Computed values

formula  space group  case  functional  lowest optical phonon at the zone centre (negative if imaginary) [cm⁻¹]
Zn3CdSe3Te  #160  -  PET-MAD-S 1.6 (machine-learned potential)  55.83
GaBr2  C2/m  -  r2SCAN+D3(BJ)  30.98
NbO (niobium(II) oxide)  #221  -  N12  186.2
Al3GaBAs5  #160  -2.25% biaxial strain in the (0001) plane  DFT (PBEsol)  46.25